Computed values

When Mo(CO)6 adsorbed on Cu(111) (clean surface) (0.88 nm² slab cell, gas phase at 10 Pa) is calculated with transition-state theory on r2SCAN+rVV10, the log10 of the equilibrium site occupancy (fraction of sites) by the intact molecule at 250 °C, neglecting reactions is -7.1.
We ran transition-state theory on optB88-vdW//r2SCAN+rVV10 on bis(ethylcyclopentadienyl)ruthenium adsorbed on a full inhibitor layer of hexanethiol (bound by HexSH → C6H13S* + ½ H2; 5.6 per nm²) on pristine TiN(100) (1.78 nm² slab cell, gas phase at 10 Pa) (remark: not checked against measurements; its electronic state is in doubt; with estimated vibrations) and found that its log10 of the equilibrium site occupancy (fraction of sites) by the intact molecule at 250 °C, neglecting reactions is -8.8.
When tricarbonyl(trimethylenemethane)ruthenium adsorbed on a full inhibitor layer of (dimethylamino)trimethylsilane (bound by SiMe3(NMe2) + H* → SiC3H9* + C2H7N; 2.7 per nm²) on amorphous Al2O3 with 7.2 OH/nm² (1.11 nm² slab cell, gas phase at 10 Pa) is calculated with transition-state theory on r2SCAN+rVV10 (remark: not checked against measurements; one patch of a glass that a learned potential made; the slab has a lower form; with estimated vibrations), the log10 of the equilibrium site occupancy (fraction of sites) by the intact molecule at 250 °C, neglecting reactions is -8.1.
We ran transition-state theory on rev-vdW-DF2//r2SCAN+rVV10 on tricarbonyl(trimethylenemethane)ruthenium adsorbed on a full inhibitor layer of methanesulfonic acid (bound by MeSO3H + NH2* → CH3SO3* + NH3; 3.4 per nm²), less one molecule per cell, on amorphous Si3N4 with 4.3 NH2 and 4.3 NH per nm² (1.16 nm² cell, gas at 10 Pa) (remark: not checked against measurements; one patch of a glass that a learned potential made; the slab has a lower form; with estimated vibrations) and found that its log10 of the equilibrium site occupancy (fraction of sites) by the intact molecule at 250 °C, neglecting reactions is -8.9.
When tricarbonyl(cycloheptatriene)molybdenum adsorbed on a full inhibitor layer of trimethoxy(propyl)silane (bound by Si(nPr)(OMe)3 + H* → SiC5H13O2* + CH4O; 2.8 per nm²), less one molecule per cell, on amorphous SiO2 with 4.1 OH/nm² (1.45 nm² slab cell, gas phase at 10 Pa) is calculated with transition-state theory on HSE06-D3(BJ)//r2SCAN+rVV10 (remark: not checked against measurements; one patch of a glass that a learned potential made; the slab has a lower form; with estimated vibrations), the log10 of the equilibrium site occupancy (fraction of sites) by the intact molecule at 250 °C, neglecting reactions is -5.3.
We ran transition-state theory on r2SCAN+rVV10 on tetraisopropoxohafnium adsorbed on a full inhibitor layer of acetylacetone (enol) (bound by Hacac → C5H7O2* + ½ H2; 2.7 per nm²), less one molecule per cell, on W(110) (clean surface) (1.48 nm² slab cell, gas phase at 10 Pa) (remark: not checked against measurements; with estimated vibrations) and found that its log10 of the equilibrium site occupancy (fraction of sites) by the intact molecule at 250 °C, neglecting reactions is -4.8.
When HfCl4 adsorbed on a full inhibitor layer of acetic acid (bound by AcOH → C2H3O2* + ½ H2; 7.6 per nm²) on Ru(0001) (clean surface) (1.57 nm² slab cell, gas phase at 10 Pa) is calculated with transition-state theory on optB88-vdW//r2SCAN+rVV10 (remark: not checked against measurements; with estimated vibrations), the log10 of the equilibrium site occupancy (fraction of sites) by the intact molecule at 250 °C, neglecting reactions is -8.9.
We ran transition-state theory on r2SCAN+rVV10 on butyl(dimethylamino)dimethylsilane adsorbed on amorphous HfO2 with 6.7 OH/nm² (1.19 nm² slab cell, gas phase at 10 Pa) (remark: not checked against measurements; crowded by its periodic images; one patch of a glass that a learned potential made) and found that its log10 of the equilibrium site occupancy (fraction of sites) by the intact molecule at 250 °C, neglecting reactions is -3.8.
When bis(ethylbenzene)molybdenum adsorbed on a full inhibitor layer of acetic acid (bound by AcOH → C2H3O* + O* + ½ H2; 3.9 per nm²), less one molecule per cell, on bare Mo(110) (1.54 nm² cell, gas at 10 Pa) is calculated with transition-state theory on rev-vdW-DF2//r2SCAN+rVV10 (remark: not checked against measurements; the adsorbed precursor is ionized, so this holds only at about one per cell; with estimated vibrations), the log10 of the equilibrium site occupancy (fraction of sites) by the intact molecule at 250 °C, neglecting reactions is -1.1.
When tetrakis(dimethylamido)hafnium adsorbed on a full inhibitor layer of trimethoxy(propyl)silane (bound by Si(nPr)(OMe)3 → SiC6H15O3* + ½ H2; 1.8 per nm²) on bare Pt(111) (1.67 nm² cell, gas at 10 Pa) is calculated with transition-state theory on r2SCAN+rVV10 (remark: not checked against measurements; with estimated vibrations), the log10 of the equilibrium site occupancy (fraction of sites) by the intact molecule at 250 °C, neglecting reactions is -9.0.